Computed values

tetragonal Mg$_{2}$Ni$_{6}$BH (P4/mmm) / DFT (r2SCAN) / volume 10 Å³ per atom
Ta3VC4 (Pm-3m) / DFT (r2SCAN) / volume 11 Å³ per atom